First-principles data

diiridium trioxide (space group Pbcn) was studied in r²SCAN, where its E_f equals -0.5 eV per atom. Within GGA-PBE, the Sc-Zr-Cu-Zn compound ScZrCuZn (space group F-43m) is found to have an E_f of -0.2 eV per atom. Within r2SCAN+rVV10, boron(III) chloride (space group P63/m) (without spin polarization) is found to have an E_f of -1.2 eV per atom. Within r2SCANh, indium aluminum phosphide (InAlP2) (space group Cm) is found to have an E_f of -0.6 eV per atom. vanadium technetium fluoride (VTcF6) (space group R-3) was studied in HSE, where its E_f equals -2.8 eV per atom. sinhalite (MgAlBO4) was studied in HSE, where its E_f equals -2.9 eV per atom. Within r2SCAN+U+rVV10, CaCrTeO6 (space group C2) is found to have an E_f of -2.1 eV per atom. Within r²SCAN, the Ce-Ni-Al compound Ce2Ni2Al (space group P4/mbm) is found to have an E_f of -0.4 eV per atom. Within r2SCAN+rVV10, silver copper titanium sulfide (AgCu3TiS4) (space group P-43m) is found to have an E_f of -0.7 eV per atom. double perovskite Ca2NiOsO6 was studied in r2SCAN+U, where its E_f equals -2.2 eV per atom. barium yttrium hydride (BaY2H6) (space group I4/mmm) was studied in r²SCAN, where its E_f equals -0.7 eV per atom. Within HSE, Ca3FeO4 (space group R-3m) is found to have an E_f of -2.6 eV per atom. Mg3SeO6 (space group R3) was studied in r²SCAN, where its E_f equals -2.1 eV per atom. chalcopyrite copper aluminum selenide (space group I-42d) was studied in GGA-PBE, where its E_f equals -0.6 eV per atom. Within GGA-PBE, potassium silver vanadium sulfide (K2AgVS4) (space group Fddd) is found to have an E_f of -1.0 eV per atom. In experiments on Fe2C (phase not stated), the formation enthalpy is 20.6 kJ/mol (298 K). Within r²SCAN, diiron carbide (space group Pnnm) is found to have an E_f of 0.2 eV per atom. Within r2SCAN+rVV10, K3CuZn2As3 (space group P-62m) is found to have an E_f of -0.5 eV per atom. Experiment gives LaRh (Cmcm) a formation enthalpy of -113 kJ/mol, or -0.584 eV/atom (298 K, high temperature calorimetry). the La-Rh compound LaRh (space group Fm-3m) was studied in GGA-PBE, where its E_f equals -0.6 eV per atom. potassium tin triiodide (space group R-3) was studied in r²SCAN, where its E_f equals -1.0 eV per atom. NiTaTe5 (space group Cmcm) was studied in r2SCAN+rVV10, where its E_f equals -0.3 eV per atom. Within r2SCAN+rVV10, dipotassium triselenide (space group Cmc21) is found to have an E_f of -1.0 eV per atom. Within r²SCAN, half-Heusler ZrIrSb is found to have an E_f of -1.1 eV per atom. Within r²SCAN, the Sc-Co-Ni compound ScCoNi2 (space group P63/mmc) is found to have an E_f of -0.2 eV per atom. tantalum orthoborate (space group I-4) was studied in r²SCAN, where its E_f equals -2.7 eV per atom.